Calculated properties

cristobalite-like GeSe2 (I-42d), barium incorporated on the germanium sublattice by DD-RSH-CAM (remark: this charge state isn't settled) → nearest-neighbor Ba-Se distance (charge state 0) 3.01 Å, off-center displacement of Ba (charge state 0) 3.01 Å, nearest-neighbor Ba-Se distance (charge state -2) 3.03 Å, off-center displacement of Ba (charge state -2) 0.10 Å
HfO2 (Pca21), La on Hf's site next to N on O's site, in its lowest form at each charge by HSE06 hybrid DFT (remark: the supercell may bias an open shell's anisotropy; its two charges lie on unlike sites or axes; not checked against measurements) → (+1/0) charge transition level above the VBM at -1.5% hydrostatic volume change 1.890 eV, (+1/0) charge transition level above the VBM at +1.5% hydrostatic volume change 1.952 eV, Fermi level above EV at which the stable charge state changes between +1 and 0, with +2% biaxial strain in the (001) plane 2.041 eV, ε(+1/0) − E_VBM under [100] uniaxial stress at -1% strain 1.898 eV, ε(+1/0) − E_VBM under [100] uniaxial stress at +1% strain 1.940 eV
anatase TiO2 (I41/amd), Co on Ti's site, net spin 3 μB at charge +2 and 2 μB at charge +1, in a metastable form at charge +1 by HSE06 hybrid DFT (remark: the same atoms are lower as another defect; the spin is unsure; such energies were too low in their lab check) → vertical emission energy for radiative electron capture at charge state +2 2.00 eV, Franck-Condon photoionization energy for electron release from charge +1 3.54 eV
an antiparallel bilayer of CdI2-type ZnCl2 in AbC AcB stacking, sites lettered from the bottom, anions in capitals by rev-vdW-DF2 (remark: not checked against measurements) → VB edge position relative to E_vac on the upper side -7.944 eV, energy of the conduction band bottom with the top-side vacuum level set to zero -3.680 eV
Bi3 on S-deficient monolayer MoS2 (freestanding, one S vacancy per 16 top S sites), most stable configuration found, no reaction with the surface by DFT (PBEsol) (remark: the same calculation in r2SCAN+rVV10 missed its lab check) → average energy per atom needed to remove all atoms of the cluster from the surface to vacuum as free atoms 2.46 eV
ZnEt2 adsorbed on fluorinated monoclinic ZrO2(001), with 7.5 bridging F per nm², adsorbed without dissociation, 0.93/nm² by r²SCAN+rVV10 → E_def(surface) 0.28 eV, adsorbate distortion energy 0.40 eV, interaction energy (E_int) of the distorted fragments, adsorbate and surface -1.88 eV, non-local van der Waals contribution to the adsorption energy -0.50 eV
In-Ga-Zn oxide (amorphous, 3:1:1 metal atomic ratio), 12 O atoms (those within 4 Å of the defect) at an O vacancy (charge 0; the missing O was bonded to 3 In and 1 Zn; nearest metals In at 2.0 Å, In at 2.1 Å, Zn at 2.5 Å, In at 2.7 Å and Zn at 2.9 Å) by r2SCAN meta-GGA (remark: not checked against measurements; a learned potential made the glass; it may ionize in a larger cell) → average initial-state O 1s BE shift vs. the same atoms in the defect-free cell 0.00 eV
a-SiOₓ (x = 1.75, Si40O70 model), one HF molecule by transition-state theory on rev-vdW-DF2 on r²SCAN+rVV10 geometries (remark: not checked against measurements; the glass is a bond-switching model; uncertain by an order of magnitude or more; a real film may be far more permeable; in some cells one of the path's saddles is unconfirmed, so the barrier may be too low) → log10 permeability in mol/(m s Pa) at 200 °C (dilute-gas limit, median of 5 cells) -18.5, log10 permeability in mol/(m s Pa) at 400 °C (dilute-gas limit, median of 5 cells) -17.5, log10 permeability in mol/(m s Pa) at 900 °C (dilute-gas limit, median of 5 cells) -16.4
SnF4(001), reaction Sn* + 4 F* + 3 SiI4(g) → Sn vacancy + SnFI3(g) + 3 SiFI3(g) at a top Sn atom (originally bonded to 6 F), 1.65 nm² slab cell by RPBE//r²SCAN+rVV10 (remark: r2SCAN+rVV10 missed its lab check on which materials etch) → overall reaction energy per removed atom -1.88 eV
reaction Cu(hfac)2* → Cu(hfac)* + hfac* on Al/Cu-terminated θ-CuAl2(101), hfac: hexafluoroacetylacetonate by RPBE//rev-vdW-DF2 (remark: this method puts whole depositions too far uphill; a bond is so stretched that an adsorbate may be little more than its pieces; the surface itself rearranges) → reaction energy with each species adsorbed separately -0.45 eV
gas-phase ligand exchange Zr(N(CH3)2)4 + BH3 → ZrH(N(CH3)2)3 + BH2N(CH3)2 by ωB97X-D3(BJ) → r_Zr–H (new bond in product 1) 1.90 Å, BO_Mayer(Zr–H) of the new bond in product 1 0.96, q_Zr (Hirshfeld, product 1) 0.57 e, newly formed B–N bond distance in product 2 1.39 Å, MBO(B–N) for the new bond in the second product 1.45, Hirshfeld (stockholder) charge on the second product's B atom 0.10 e
reaction TaH2(NH3)Cp2* → TaH2(NH2)Cp2* + H* on N-terminated ε-TaN(10-11) by r²SCAN+rVV10//rev-vdW-DF2 (remark: this method puts whole depositions too far uphill; an adsorbate's ring lies on the surface, and has nearly left its metal) → reaction energy with each species adsorbed separately -1.44 eV
WN (Pm-3m), chlorine in an interstitial position, lowest-energy site, Cl kicks out N and occupies its site, Cl coordinated by 4 W and 8 N, host N displaced off-lattice, Cl referenced to HCl with H2 as by-product by r2SCAN meta-GGA (remark: not checked against measurements; the lowest interstitial has a host atom off its site, which may take a high barrier to reach; in the undisturbed crystal it would dissolve less, bind to vacancies much more strongly and perhaps move faster) → energy of solution ΔE_sol (ZPE not included) 3.97 eV, E_sol (with ZPE) 3.98 eV
SiC (F-43m), W substituting for Si at the Si core of a 90° Shockley partial, Burgers vector 1/6⟨112⟩, line along ⟨110⟩, glide plane (111), core structure: glide set, with the double-period reconstruction, one defect per 12.3 Å of line by dielectric-dependent r²SCAN hybrid on r²SCAN geometries (remark: the same calculation in r2SCAN missed its lab check in Si) → defect–dislocation interaction energy at defect charge q = +1, with attraction counted as positive 1.06 eV
α-quartz SiO2(10-10) with 7.6 vicinal silanols per nm², ordered monolayer of the aminosilane C16H37NSi (O-H* + R-SiMe2(NMe2) → O-SiMe2R* + HNMe2, R = dodecyl), surface density 2.55 molecules per nm², 2 in each cell by r²SCAN+rVV10 on rev-vdW-DF2 geometries (remark: not checked against measurements) → average reaction energy per adsorbate (uncoated surface and gas as reference, negative = favourable) -1.48 eV
β-Ga2O3, tin incorporated on the gallium sublattice complexed with an oxygen interstitial, charge 0, spin 1/2, on the Ga site with 6 O at a mean 2.00 Å, about C1 symmetry, nucleus: O with 2 Ga at 2.01 to 2.22 Å, 2 O at 2.11 to 2.15 Å and 1 Sn at 2.20 Å, part of the defect and with the most spin by HSE06 hybrid DFT (remark: this charge is never the stable one) → ¹⁷O isotropic hyperfine coupling constant -35.2 MHz, anisotropic ¹⁷O hyperfine coupling constant b (A∥ = a + 2b) -110 MHz, ¹⁷O quadrupolar coupling constant CQ -9.64 MHz, nuclear quadrupole coupling asymmetry η 0.45, Voronoi spin population of the atom 0.654 electrons, spin-up minus spin-down s occupation in the atom's PAW sphere 0.009 electrons
conversion of the ring species cyclo[CH(O)CHCH2CH2CHCH]* to cyclo[CH(O)CHCHCH2CHCH]* with release of H* onto Rh(100) by RPBE//rev-vdW-DF2 → activation barrier relative to the adsorbed reactant 0.25 eV
gaseous BCl(NMe2)2, name: chlorobis(dimethylamino)borane by binary-encounter-Bethe (BEB) theory on Hartree-Fock orbitals with an ωB97M-V threshold (remark: this method missed its lab check) → maximum total electron-impact ionization cross section 19.9 Å²
Si2N2O, recoiling Si atom, sinoite structure, axes c < b < a, bonded to 3 N and 1 O, 200-atom cell at 0 K, kicked about 3° off [001], 12° from pointing at a bonded neighbour, on a line that passes 0.2 Å from the Si atom 4.8 Å ahead, one trajectory after a recoil of 22.6 eV by r²SCAN molecular dynamics → distance of the primary knock-on atom (PKA) from its initial position at 37 fs 0.90 Å, distance of the primary knock-on atom (PKA) from its initial position at 56.86 fs 0.58 Å, distance of the primary knock-on atom (PKA) from its initial position at 84.09 fs 0.12 Å, distance of the primary knock-on atom (PKA) from its initial position at 122.68 fs 0.27 Å, distance of the primary knock-on atom (PKA) from its initial position at 185.84 fs 0.12 Å
hydroxylated α-Al2O3(0001), with 15.3 bridging OH per nm², reaction O-Al(iBu)2* + H2O → O-Al(iBu)(OH)* + isobutane (co-reactant's ligand exchange; following O-H* + Al(iBu)3 → O-Al(iBu)2* + isobutane; the grafted Al is bonded to one O and one OH of the surface), A_cell = 1.37 nm² by transition-state theory on RPBE//r²SCAN+rVV10 (remark: r2SCAN+rVV10 missed its lab check on barriers) → decadic logarithm of the rate of passage over the barrier (s⁻¹ per empty site) starting from gas at 1 Torr and 100 °C -4.9, decadic logarithm of the rate of passage over the barrier (s⁻¹ per empty site) starting from gas at 1 Torr and 200 °C -3.5, decadic logarithm of the rate of passage over the barrier (s⁻¹ per empty site) starting from gas at 1 Torr and 300 °C -2.5, decadic logarithm of the rate of passage over the barrier (s⁻¹ per empty site) starting from gas at 1 Torr and 400 °C -1.8, log10(k/s⁻¹) from the adsorbed state at 100 °C 3.1, log10(k/s⁻¹) from the adsorbed state at 200 °C 5.0
bixbyite In2O3, nitrogen incorporated on the oxygen sublattice complexed with titanium incorporated on the indium sublattice, charge +1, spin 1/2, on the In site with 6 O at a mean 2.19 Å, about C1 symmetry, nucleus: In with 6 O at 2.11 to 2.27 Å, 4.18 Å from the atom with the most spin by HSE06 hybrid DFT (remark: this charge is never the stable one; the isotropic part lacks core polarization) → indium-115 isotropic HFC constant -14.9 MHz, b(¹¹⁵In) (A∥ = a + 2b) 0.94 MHz
hydrogenated amorphous silicon carbonitride (SiCN:H) with 21% H (modelled as Si46N32C26H28), reaction Si-H + HBr → Si-Br + H2 of one molecule with one Si-H bond, at one 1.49 Å bond picked for a low transition state, with the attacked Si bonded to 1 H and 3 C, and the leaving H to 1 Si by r²SCAN+rVV10 (remark: this method missed its lab check on reaction energies; the glass is a bond-switching model; this glass's gap and easiest reactions may be those of defects) → reaction free energy (25 °C, 1 bar of each gas, by-product in the gas phase) -0.97 eV, reaction free energy (400 °C, 1 bar of each gas, by-product in the gas phase) -0.88 eV, reaction free energy (900 °C, 1 bar of each gas, by-product in the gas phase) -0.79 eV
GaAs, oxygen incorporated on the arsenic sublattice complexed with tin incorporated on the gallium sublattice, charge +1, spin 1/2, about C3v symmetry, nucleus: As with 4 Ga at 2.44 to 2.46 Å, 4.81 Å from the atom with the most spin, mean of 3 alike by DD-PBE0 on HSE06 geometries (remark: this charge is never the stable one; the isotropic part lacks core polarization) → A_iso(⁷⁵As) -2.72 MHz, ⁷⁵As anisotropic HFCC (A∥ − A_iso)/2 1.17 MHz
reactant complex of the gas-phase oxidative addition Ru(cymene) + HBr → RuH(cymene)Br, triplet; cymene: p-cymene by r²SCAN-D4//ωB97X-D3(BJ) (ωB97X-V for some structures) (remark: not checked against measurements) → H(298 K) − ΣH(free reactants, 298 K) -71.7 kJ/mol
amorphous Ga-Zn-O with Ga:Zn = 2:1, Ga atom (bonded to 4 O at 1.81 to 1.87 Å) (the 3rd highest in coupling of 3 such), pristine, quenched model 3 by HSE06 on r²SCAN geometries (remark: such values missed their lab check; a learned potential made the glass) → ⁷¹Ga QCC (C_Q) -15.2 MHz
h-BN (P63/mmc), nitrogen on the boron site complexed with nitrogen on the boron site, at the experimental lattice parameters, charge state 0 by r2SCAN meta-GGA → N Bader charge (one atom, 0.9 Å from the defect center) -0.75 e, mean Bader charge per atom for 2 N atoms lying 1.2 Å from the defect center -0.01 e, mean Bader charge per atom for 2 N atoms lying 1.9 Å from the defect center -1.48 e, mean Bader charge per atom for 2 B atoms lying 2.2 Å from the defect center 2.21 e, mean Bader charge per atom for 2 N atoms lying 2.6 Å from the defect center -1.47 e, N Bader charge (one atom, 3.1 Å from the defect center) -2.22 e
amorphous Ga-Zn-O with Ga:Zn = 5:1, Ga atom (bonded to 5 O; to 4 O without the defect; 2.44 Å from the defect) at interstitial H (charge -1; as a hydroxyl; nearest metals Ga at 2.4 Å, Ga at 2.6 Å, Zn at 2.7 Å, Ga at 3.0 Å and Ga at 3.2 Å) by LAK on r²SCAN geometries (remark: such values missed their lab check; a learned potential made the glass; metals trap two of the electrons; includes a lasting rearrangement of the glass) → ⁷¹Ga QCC (C_Q) 10.1 MHz
reaction Al(CH3)* + H* → Al* + CH4* on Al-terminated D023-ZrAl3(110) by harmonic transition-state theory on r²SCAN+rVV10//rev-vdW-DF2 (remark: the same calculation in rev-vdW-DF2 missed its lab check on barriers) → base-10 logarithm of the per-site forward rate constant in s⁻¹ at 200 °C and unit coverages -8.6, base-10 logarithm of the per-site forward rate constant in s⁻¹ at 300 °C and unit coverages -4.8, base-10 logarithm of the per-site forward rate constant in s⁻¹ at 400 °C and unit coverages -2.2, lg(k_rev/s⁻¹) at 300 °C, site-normalised, unit coverages -4.9
bare Mo(110) surface, band of the C-C stretch of CH2 bonded to C and two Mo (mixed with the wag of CH2 bonded to C and two Mo; one mode per cell) at the reacting site after the step Et* → CH2=CH2* + H* (earlier: Et is adsorbed alone), 1.1 nm² per periodic cell by DFT (PBEsol) (remark: such values missed their lab check in r2SCAN+rVV10; the product may have lower forms) → harmonic wavenumber 962 1/cm
Cu3Sn (Pmmn), D0ₐ-type (b < c < a), shear on the (001) plane in the [010] direction, all other stresses relaxed to zero by r2SCAN meta-GGA → bond length d of the most stretched Cu–Cu pair at a shear strain of 12.8% 2.913 Å, bond length d of the most stretched Cu–Cu pair at a shear strain of 14% 2.964 Å, bond length d of the most stretched Cu–Cu pair at a shear strain of 17.5% 3.490 Å
α-quartz GeO2 (P3121), Y on Ge's site, charge +1, spin 1, about C1 symmetry, nucleus: O with 1 Ge at 1.70 Å and 1 Y at 2.01 Å, 3.03 Å from the atom with the most spin by r²SCAN on HSE06 geometries (remark: a lower, rearranged state exists; the ground state is unsure; in a test radical the isotropic part was over 25% off the all-electron value) → ¹⁷O isotropic hyperfine coupling constant -3.19 MHz, anisotropic ¹⁷O hyperfine coupling constant b (A∥ = a + 2b) -3.69 MHz
dissociation of adsorbed SiCl4 into adsorbed SiCl3 and adsorbed Cl on the Si-terminated (011) surface of PtSi (b < a < c setting) precovered with 10.1 Pt per nm², slab cell with a surface area of 1.58 nm² by harmonic transition-state theory on r²SCAN+rVV10//rev-vdW-DF2 (remark: the same calculation in rev-vdW-DF2 missed its lab check on clean surfaces' barriers) → log₁₀ of the forward rate constant kf (s⁻¹) at 200 °C 9.9, log₁₀ of the forward rate constant kf (s⁻¹) at 300 °C 10.3, log₁₀ of the forward rate constant kf (s⁻¹) at 400 °C 10.6, log10 of the reactive sticking probability at 300 °C 0.0